First-principles data

According to r2SCAN meta-GGA, the S_O-Nᵢ associate in monoclinic hafnia (remark: S_O–N_i(+3) can rearrange into a lower defect; S_O–N_i can rearrange into a lower defect; N_i can rearrange into a lower defect; a level of S_O–N_i may be missing) has a binding energy (positive if they attract) (S_O(+2) + N_i(+1) → S_O–N_i(+3)) of 0.88 eV.